Simulation summary

At the HISS level, the (100) surface of MgAg2GeSe4 [I-4] (14.8 Å film) shows a conduction band minimum below the vacuum level of 4.97 eV.

According to PBEsol+DMFT, a neutral zirconium vacancy (VZr) (14-fold site) in Zr$_{6}$CoSn$_{2}$ [P$\bar{6}$2m] (periodic cell with 27 atoms) has a maximum dynamically screened moment of a d shell in the paramagnetic state of 0.112 Bohr magnetons and a highest instantaneous on-site magnetic moment of the d electrons of 1.474 Bohr magnetons.